Q: What does HSE06 on r²SCAN geometries give for a Zn atom (neighbours O at 1.93, 1.98, 2.05 and 2.20 Å; nearest metal Ga at 2.78 Å; 1.87 Å from the defect) at an O vacancy (charge +1; the missing O was bonded to 1 In, 1 Ga and 2 Zn; nearest metals Zn at 1.9 Å, Ga at 2.0 Å, In at 2.5 Å, Zn at 2.9 Å and Ga at 3.7 Å) in amorphous InGaZnO4 (cooled at 3 K/ps) (remark: a learned potential made the glass; this form is never the stable one in HSE06)?
A: The net s spin on the atom (in its PAW sphere) is 0.010 electrons, the net p spin on the atom (in its PAW sphere) is 0.015 electrons and the net d spin on the atom (in its PAW sphere) is 0.020 electrons.